{"compound": "EuLuF5", "space_group": "C2/c", "method": "r²SCAN", "electron effective mass along [010] [m_0]": 0.55, "conduction-band effective mass along the bc-plane normal [m_0]": 0.60, "electron effective mass m_e* along the c direction [m_0]": 0.62}
{"compound": "Ca(NH2SO3)2·4H2O", "space_group": "C2/c", "method": "r2SCAN+rVV10", "effective mass of electrons at an angle of 4° to the crystallographic c axis [m_0]": 0.51, "electron effective mass along [010] [m_0]": 0.56, "electron effective mass at 4° from the normal to the bc plane [m_0]": 0.59}